First-principles data

Crystal	System	Method	Remark	Thermochemical threshold energy at 0 K [eV]
gas-phase dissociative ionization e⁻ + Si(OMe)4 → Si(OMe)3⁺ + OCH3 + 2 e⁻	-	r2SCAN-D4//ωB97X-D3(BJ)	not checked against measurements	11.17
the gas-phase dissociative ionization e⁻ + TiEtCl2 → TiEtCl⁺ + Cl + 2 e⁻	-	CCSD(T)//ωB97X-D3(BJ)	not checked against measurements	11.75
the gas-phase dissociative ionization e⁻ + PhEt → Ph + C2H5⁺ + 2 e⁻	parent molecule: ethylbenzene	ωB97M-V//ωB97X-D3(BJ)	-	12.34
gas-phase dissociative ionization e⁻ + 4-NCC6H4NH2 → C7H5N2 (SMILES N#Cc1ccc([NH])cc1) + H⁺ + 2 e⁻	parent molecule: 4-aminobenzonitrile	ωB97M-V//ωB97X-D3(BJ)	-	17.44
the gas-phase dissociative ionization e⁻ + P(OH) → P + OH⁺ + 2 e⁻	-	ωB97M-V//ωB97X-D3(BJ)	not checked against measurements	16.80
gas-phase EI fragmentation pathway Co(CO)2(NO)(N2) + e⁻ → [Co(CO)(NO)(N2)]⁺ + CO + 2e⁻	-	r2SCAN-D4//ωB97X-D3(BJ)	not checked against measurements	9.56
gas-phase dissociative electron attachment e⁻ + BCl2(dmae) → BCl2 + dmae⁻	dmae: 2-dimethylaminoethoxo	PBE0-D3(BJ)//ωB97X-D3(BJ)	not checked against measurements	4.49
the gas-phase ion-pair formation e⁻ + YHEt2 → YEt2⁺ + H⁻ + e⁻	-	PBE0-D3(BJ)//ωB97X-D3(BJ)	not checked against measurements	7.52
gas-phase electron-impact dissociative ionization SBr2 + e⁻ → Br⁺ + SBr + 2e⁻	-	B2GP-PLYP-D3(BJ)//ωB97X-D3(BJ)	not checked against measurements	13.66
gas-phase DEA reaction e⁻ + ZrS → Zr + S⁻	-	CCSD(T)//ωB97X-D3(BJ)	not checked against measurements; some of this molecule's thresholds have a large triples correction; a ground state's spin is unsure; an atom's spin-orbit lowering may be too small	3.53
gas-phase dissociative electron attachment e⁻ + MoCpF2 → MoCpF + F⁻	-	PBE0-D3(BJ)//ωB97X-D3(BJ)	not checked against measurements; a ground state's spin is unsure	1.52
the gas-phase dissociative electron attachment e⁻ + WO2(NH2) → WO(NH2)⁻ + O	-	PBE0-D3(BJ)//ωB97X-D3(BJ)	not checked against measurements; a ground state's spin is unsure	6.23